{"formula": "RuO2", "sg": "I4_1/amd, #141", "xc": "MACE-MPA-0 (machine-learned potential)", "energy difference ΔE with respect to the Pa-3 phase [meV per atom]": 65.49}
{"formula": "marcasite FeTe2", "case": "-1% uniaxial strain along [010]", "xc": "r²SCAN", "calculated direct gap Eg,dir [eV]": 0.830}
{"formula": "Hf2SnSiO8", "sg": "Cmm2", "case": "+1.5% biaxial strain in the (010) plane, other dimensions held", "xc": "MACE-MPA-0 (machine-learned potential)", "E_strain [meV per atom]": 8.183, "average in-plane stress (σxx + σyy)/2 (tensile > 0) [GPa]": 7.495}
{"formula": "ordered WSe0.25S1.75", "sg": "Cm, #8", "case": "-1% biaxial strain in the (100) plane", "xc": "optB88-vdW", "remark": "doubtful", "me* [m_0]": 0.52}
{"formula": "Nb5TaP6", "sg": "Cm, #8", "xc": "PET-MAD-S 1.6 (machine-learned potential)", "mean atomic volume [Å^3/atom]": 16}
{"formula": "OsZnSrO4", "sg": "I4mm, #107", "case": "at 3 GPa", "xc": "PBEsol", "mean atomic volume [Å^3/atom]": 13}
{"formula": "ordered MoS0.5Se1.5", "case": "two-dimensional (2D) nanosheet, +0.8% uniaxial strain along a shortest lattice vector", "xc": "PBE", "remark": "doubtful", "electron affinity χ [eV]": 3.9}
{"formula": "MgZn2Te3", "sg": "P3m1", "xc": "PBE+D3", "remark": "doubtful: it includes the strain energy of another functional's geometry", "formation energy [eV/atom]": -0.5}
{"formula": "MgLi2Sb2O7", "sg": "I4/mmm, #139", "xc": "PBE", "formation energy [eV/atom]": -1.7}
{"formula": "ordered W0.5Mo0.5N", "sg": "P-6m2, #187", "xc": "PBEsol", "electronic DOS in a window of about ±0.4 eV centered on the Fermi energy [states/eV per atom]": 0.457}
{"formula": "Ga7InPAs7", "sg": "Cm, #8", "xc": "r²SCAN", "calculated energy band gap [eV]": 0.5}
{"formula": "GeSi6", "sg": "R3m", "case": "+2% biaxial strain in the (0001) plane, other dimensions held", "xc": "Tersoff (force field)", "E_strain [meV per atom]": 11.40, "average in-plane stress (σxx + σyy)/2 (tensile > 0) [GPa]": 4.309}